First-principles data

TiSi39C40(20-1) slab in Pm by DFT (r2SCAN) (remark: may be polar) -> E_surf 3.73 J/m^2
ZnGe5As2 in R3m, temperature: 300 by Boltzmann equation in PET-MAD, on a structure that the potential relaxed and DFT didn't -> wave-like tunneling fraction of κL at room temperature from the Boltzmann transport equation with a machine learning potential 0.63 %, MLIP-BTE ratio of four-phonon to total scattering for heat-conducting modes at room temperature 10.0 %, Λ at κ_cum/κL = 0.5 (MLP-based phonon BTE, 300 K) 124.6 nm, κL along a at room temperature (MLIP, BTE) 20.96 W/(m K), κL along b at room temperature (BTE, MLIP) 20.96 W/(m K), lattice thermal conductivity along [001] at room temperature obtained by solving the BTE with MLIP force constants 10.66 W/(m K)